Calculated properties

Zr5Pb3Sb [P63/mcm], neutral Pb-on-Zr antisite (8-fold site), 36-atom cell, from the pure elements by rev-vdW-DF2 (remark: doubtful: it includes the strain energy of another functional's geometry) -> formation energy E_f 2.38 eV